Simulation summary

* clean (0001) surface of ruthenium, tricarbonyl(2,3-dimethylbutadiene)ruthenium adsorbed on a full inhibitor layer of butylphosphonic acid (bound by BuPO3H2 → PC4H10O3* + ½ H2; 5.7 per nm²), A = 1.57 nm² per cell: rev-vdW-DF2//r²SCAN+rVV10 (remark: not checked against measurements; the reference layer relaxed to a lower form) adsorption energy of the intact molecule, negative when bound -0.44 eV
* amorphous Si3N4 with 4.3 NH2 and 4.3 NH per nm², (cyclopentadienyl)tris(dimethylamido)hafnium adsorbed on a full inhibitor layer of benzotriazole (bound by benzotriazole + NH2* → C6H4N3* + NH3; 3.4 per nm²), 1.16 nm² cell: rev-vdW-DF2//r²SCAN+rVV10 (remark: not checked against measurements; one patch of a glass that a learned potential made; the slab has a lower form) adsorption energy of the intact molecule, negative when bound -0.68 eV
* amorphous Al₂O₃ surface with an OH density of 7.2 nm⁻², bis(cyclopentadienyl)dihydridomolybdenum adsorbed on a full inhibitor layer of bis(dimethylamino)dimethylsilane (bound by SiMe2(NMe2)2 + H* → SiC4H12N* + C2H7N; 1.8 per nm²), A = 1.11 nm² per cell: HSE06-D3(BJ)//r²SCAN+rVV10 (remark: not checked against measurements; one patch of a glass that a learned potential made; the slab has a lower form) adsorption energy of the intact molecule, negative when bound -0.64 eV
* clean TiN(100), MoCl5 adsorbed, A = 1.16 nm² per cell: rev-vdW-DF2//r²SCAN+rVV10 (remark: not checked against measurements) adsorption energy of the intact molecule, negative when bound -5.69 eV
* amorphous SiO₂ surface with an OH density of 4.1 nm⁻², HfCl4 adsorbed on a full inhibitor layer of trimethoxy(phenyl)silane (bound by SiPh(OMe)3 + H* → SiC8H11O2* + CH4O; 2.1 per nm²), A = 1.45 nm² per cell: optB88-vdW//r²SCAN+rVV10 (remark: not checked against measurements; one patch of a glass that a learned potential made; the slab has a lower form) adsorption energy of the intact molecule, negative when bound -1.38 eV
* clean (111) surface of copper, bis(cyclopentadienyl)ruthenium adsorbed, A = 0.88 nm² per cell: RPBE//r²SCAN+rVV10 (remark: not checked against measurements) adsorption energy of the intact molecule, negative when bound 0.45 eV
* clean (110) surface of tungsten, bis(cyclopentadienyl)cobalt adsorbed, A = 1.13 nm² per cell: rev-vdW-DF2//r²SCAN+rVV10 (remark: this method missed its lab check on desorption; the adsorbed molecule has a nearly broken bond) adsorption energy of the intact molecule, negative when bound -3.89 eV
* amorphous TiO₂ surface with an OH density of 4.1 nm⁻², tricarbonyl(trimethylenemethane)ruthenium adsorbed, A = 1.46 nm² per cell: r²SCAN+rVV10 (remark: not checked against measurements; one patch of a glass that a learned potential made) adsorption energy of the intact molecule, negative when bound -0.84 eV
* clean (110) surface of molybdenum, bis(ethylcyclopentadienyl)ruthenium adsorbed on a full inhibitor layer of acetic acid (bound by AcOH → C2H3O* + O* + ½ H2; 3.9 per nm²), less one molecule per cell,, A = 1.54 nm² per cell: r²SCAN+rVV10 (remark: not checked against measurements) adsorption energy of the intact molecule, negative when bound -1.20 eV
* amorphous HfO₂ surface with an OH density of 6.7 nm⁻², tetrakis(dimethylamido)hafnium adsorbed on a full inhibitor layer of hexanethiol (bound by HexSH + OH* → C6H13S* + H2O; 4.2 per nm²), less one molecule per cell,, A = 1.19 nm² per cell: rev-vdW-DF2//r²SCAN+rVV10 (remark: not checked against measurements; one patch of a glass that a learned potential made; the reference layer relaxed to a lower form) adsorption energy of the intact molecule, negative when bound -0.69 eV
* AlN(0001), with NH2 on three in four of the top Al atoms and NH3 on the rest, (benzene)(1,3-cyclohexadiene)ruthenium adsorbed, 1.00 nm² cell: rev-vdW-DF2//r²SCAN+rVV10 (remark: not checked against measurements; the polar slab has an unscreened field) adsorption energy of the intact molecule, negative when bound -0.53 eV
* amorphous InGaZnO₄ surface with an OH density of 6.9 nm⁻², MoO2Cl2 adsorbed, A = 1.16 nm² per cell: rev-vdW-DF2//r²SCAN+rVV10 (remark: not checked against measurements; one patch of a glass that a learned potential made; the adsorbed molecule has a nearly broken bond; the slab has a lower form) adsorption energy of the intact molecule, negative when bound -1.61 eV